First-principles data

At the r2SCAN level, a Ba-on-Cd substitution (Ba_Cd) in cubic cadmium(II) sulfide in F4̄3m, No. 216 shows a nearest-neighbour Ba–S distance, charge state +1 of 2.93 Å and a displacement of Ba from the lattice site in charge state +1 of 1.05 Å.